We ran ωB97X-D3(BJ) on gaseous Ir(OAc)⁻ (doublet, rearranged, anion of: (acetato)iridium) (remark: a ground state's spin is unsure) and found that its shortest Ir–O distance is 1.978 Å.